Calculated properties

Within TASK on r²SCAN geometries, Bi-doped 4H-SiC (P6₃mc, 0.781% of Si sites substituted, 3.8×10²⁰ cm⁻³) (r2SCAN cell dimensions of the dopant-free crystal, periodic neutral dopants, k site 4-fold coordinated by C, local point group 3m, spin-orbit effects excluded) (remark: not checked against measurements; another form is close in energy, and other methods may prefer it) is found to have an atom-projected weight of Bi at the conduction band edge EC of 2.1 % and a minority-spin CBM minus majority-spin CBM of 0.004 eV.